DFT results

| formula | space group | system | method | formation energy [eV] |
|---|---|---|---|---|
| ZnNi$_{6}$Mn | P$\bar{6}$m2 | neutral V$_{Ni}$ (site 2 of 2), 24-atom cell, μ$_{i}$ = μ$_{i}$(pure element) | r²SCAN | 1.5 |